According to DFT (r2SCAN), MgIr8 [I4/mmm] has an Ir-5d N(EF) per eV per Ir atom of 0.85.

According to DFT (r2SCAN), La2MnC4 [Ibam] has a La-5d N(EF) per eV per La atom of 0.31, a La-4f N(EF) per eV per La atom of 0.12, a Mn-3d N(EF) per eV per Mn atom of 0.79 and a C-2p N(EF) per eV per C atom of 0.22.

According to DFT (r2SCAN), BaAg3Sn [Imma] has a Ba-5d N(EF) per eV per Ba atom of 0.61, an Ag-4d N(EF) per eV per Ag atom of 0.039, a Sn-5s N(EF) per eV per Sn atom of 0.065 and a Sn-5p N(EF) per eV per Sn atom of 0.41.

At the DFT (r2SCAN) level, SrAg4F12 [Im-3m] shows an Ag-4d N(EF) per eV per Ag atom of 0.79, a Sr-4d N(EF) per eV per Sr atom of 0.007 and a F-2p N(EF) per eV per F atom of 0.21.

According to r2SCAN+rVV10, CsEuZnSe3 [Cmcm] has a Eu-5d N(EF) per eV per Eu atom of 0.038, a Eu-4f N(EF) per eV per Eu atom of 1.58, a Zn-3d N(EF) per eV per Zn atom of 0.011 and a Se-4p N(EF) per eV per Se atom of 0.31.

According to DFT (r2SCAN), Pd12CuGa3 [P4/mmm] has a Pd-4d N(EF) per eV per Pd atom of 0.87, a Cu-3d N(EF) per eV per Cu atom of 0.27, a Ga-4s N(EF) per eV per Ga atom of 0.17 and a Ga-4p N(EF) per eV per Ga atom of 0.16.

According to DFT (r2SCAN), ordered SrMg0.5Zn1.5Pd2 [P-4m2] has a Sr-4d N(EF) per eV per Sr atom of 0.44, a Pd-4d N(EF) per eV per Pd atom of 0.11 and a Zn-3d N(EF) per eV per Zn atom of 0.007.

According to DFT (r2SCAN), ScCo2Al10 [Cmcm] has a Sc-3d N(EF) per eV per Sc atom of 0.95, a Co-3d N(EF) per eV per Co atom of 0.45 and an Al-3p N(EF) per eV per Al atom of 0.16.

At the DFT (r2SCAN) level, LaNi3Ga2 [P6/mmm] shows a La-5d N(EF) per eV per La atom of 0.66, a La-4f N(EF) per eV per La atom of 0.064, a Ni-3d N(EF) per eV per Ni atom of 0.45, a Ga-4s N(EF) per eV per Ga atom of 0.034 and a Ga-4p N(EF) per eV per Ga atom of 0.31.

At the DFT (r2SCAN) level, MgFeAl4 [Pmma] shows a Fe-3d N(EF) per eV per Fe atom of 0.53 and an Al-3p N(EF) per eV per Al atom of 0.16.

According to DFT (r2SCAN), LaCo2SnSb [P4/nmm] has a Sb-5p N(EF) per eV per Sb atom of 0.25.

According to DFT (r2SCAN), ZrPdPtIn [F-43m] has a Zr-4d N(EF) per eV per Zr atom of 0.96, a Pd-4d N(EF) per eV per Pd atom of 0.37, a Pt-5d N(EF) per eV per Pt atom of 0.34, an In-5s N(EF) per eV per In atom of 0.034 and an In-5p N(EF) per eV per In atom of 0.43.

According to DFT (r2SCAN), WRh3Ga2 [P4/mmm] has a W-5d N(EF) per eV per W atom of 0.79, a Rh-4d N(EF) per eV per Rh atom of 0.46, a Ga-4s N(EF) per eV per Ga atom of 0.027 and a Ga-4p N(EF) per eV per Ga atom of 0.14.

According to DFT (r2SCAN), Tm5In3 [P6_3/mcm] has a Tm-5d N(EF) per eV per Tm atom of 1.18, an In-5s N(EF) per eV per In atom of 0.022 and an In-5p N(EF) per eV per In atom of 0.81.

At the r2SCAN+U level, NH4CuCl3 [P-4m2] shows a N-2p N(EF) per eV per N atom of 0.001, a H-1s N(EF) per eV per H atom of 0.00, a Cu-3d N(EF) per eV per Cu atom of 0.43 and a Cl-3p N(EF) per eV per Cl atom of 0.22.

At the DFT (r2SCAN) level, NbIr5Al4 [P4/mmm] shows a Nb-4d N(EF) per eV per Nb atom of 0.61, an Ir-5d N(EF) per eV per Ir atom of 0.16 and an Al-3p N(EF) per eV per Al atom of 0.055.